Simulation summary

Within r2SCAN with semicore states, an O atom (bonded to 1 In, 1 Ga and 1 Zn at 1.82 to 2.05 Å) in non-crystalline InGaZnO4 formed by cooling at 3 kelvin per picosecond (no defects, quench #8) (remark: such values missed their lab check; a learned potential made the glass) is found to have a ¹⁷O C_Q of 5.62 MHz.